{"formula": "a-HfO2 (6.7 OH/nm²)", "case": "N atom (bonded to 2 H and N; accepting an H bond from O, donating an H bond to O) of intact adsorbed N2H4, θ = 0.84 nm⁻²", "xc": "PBEsol ΔSCF on r²SCAN+rVV10 geometries", "remark": "its lab check passed, but had no case like this; one small patch, and a learned potential made the glass", "N 1s XPS peak position on a binding-energy scale zeroed at the adsorbate-free surface's vacuum level and calibrated with one measured line [eV]": 405.37}
{"formula": "pristine tungsten (110) substrate", "case": "N atom (in C6H17N3Si; bonded to 2 C and Si) of reacted SiH(NMe2)3 (split into C6H18N3Si (on W) and H (on W)), θ = 0.88 nm⁻²", "xc": "PBEsol ΔSCF on r²SCAN+rVV10 geometries", "remark": "its lab check passed, but had no case like this; other products may be lower; the hole is probably overscreened in this small cell", "N 1s XPS peak position on a Fermi-referenced binding-energy scale calibrated with one measured line [eV]": 398.66}
{"formula": "clean β-Si3N4(0001) slab", "case": "surface N atom (bonded to 2 Si, and to Al of the adsorbate; 0.4 Å below the adsorbate-free surface's top heavy atom; one of 3 alike) beside reacted AlCl3 (split into Al (on N) and 3 × Cl (on Si)), θ = 0.67 nm⁻²", "xc": "HSE06 ΔSCF on r²SCAN+rVV10 geometries", "remark": "its lab check passed, but had no case like this; the surface is metastable, as it has a lower form; other products may be lower", "N 1s XPS peak position on a binding-energy scale zeroed at the adsorbate-free surface's vacuum level and calibrated with one measured line [eV]": 402.52, "binding energy offset of the nitrogen 1s photoemission peak from the substrate's own peak [eV]": -0.13}
{"formula": "a-Al2O3 (7.2 OH/nm²)", "case": "N atom (in C8H25MoN4; bonded to H, 2 C and Mo; donating an H bond to O) of reacted Mo(NMe2)4 (turned into C8H25MoN4 (with H from the slab, on O)), θ = 0.90 nm⁻²", "xc": "PBEsol ΔSCF on r²SCAN+rVV10 geometries", "remark": "its lab check passed, but had no case like this; one small patch, and a learned potential made the glass; the surface is metastable, as it has a lower form; other products may be lower", "N 1s XPS peak position on a binding-energy scale zeroed at the adsorbate-free surface's vacuum level and calibrated with one measured line [eV]": 404.93}
{"formula": "monoclinic ZrO2(010) between TiN(001) electrodes with 5.5 more O per nm²", "case": "N atom (bonded to 5 Ti at 2.03 to 2.27 Å; 3.1 Å from the defect's centre; in the electrode's outer plane) at interstitial O (1.8 Å into the monoclinic ZrO2(010) from the electrode's outer plane) in a stack", "xc": "LAK ΔSCF on r²SCAN geometries", "remark": "atoms' shifts narrowly missed their lab check; one small model of the interface; includes a wider rearrangement of the stack", "Fermi-level-referenced N 1s binding energy (calibrated with one measured line) [eV]": 396.15, "N 1s core-level shift relative to the mean binding energy inside the defect-free electrode [eV]": -0.96}
{"formula": "dehydrated amorphous SiO2 surface exposing strained silicon atoms and bearing 1.4 free OH groups per square nanometer", "case": "N atom (bonded to 2 C, and to Si of the surface) of intact adsorbed pyridine, θ = 0.69 nm⁻²", "xc": "r²SCAN ΔSCF on r²SCAN+rVV10 geometries", "remark": "its lab check passed, but had no case like this; one small patch, and a learned potential made the glass; the surface is metastable, as it has a lower form", "N 1s XPS peak position on a binding-energy scale zeroed at the adsorbate-free surface's vacuum level and calibrated with one measured line [eV]": 407.01}
{"formula": "a-SiO2 on a-InGaZnO4", "case": "added N atom (bonded to 1 Si at 1.69 Å, 1 Ga at 1.90 Å and 1 In at 2.09 Å; 0.9 Å into the amorphous InGaZnO4 from the interface) at an O vacancy with added N (charge -1; 0.9 Å into the amorphous InGaZnO4 from the interface) in a stack", "xc": "r²SCAN ΔSCF on HSE06 geometries", "remark": "atoms' shifts narrowly missed their lab check; one small model of the interface", "N 1s core-electron binding energy (CEBE) relative to E_v of amorphous InGaZnO4, after one-point calibration to experiment [eV]": 393.79}
{"formula": "H/Ru(0001) (1 ML, fcc hollow)", "case": "N atom (in C8H25N4Ti, which has no bond to the surface; bonded to H, 2 C and Ti) of reacted Ti(NMe2)4 (turned into C8H25N4Ti (with H from the slab, with no bond to the surface)), θ = 0.99 nm⁻²", "xc": "r²SCAN ΔSCF on r²SCAN+rVV10 geometries", "remark": "its lab check passed, but had no case like this; other products may be lower; the hole is probably overscreened in this small cell; a charge-transfer final state, so the main line may lie higher", "N 1s XPS peak position on a Fermi-referenced binding-energy scale calibrated with one measured line [eV]": 400.85}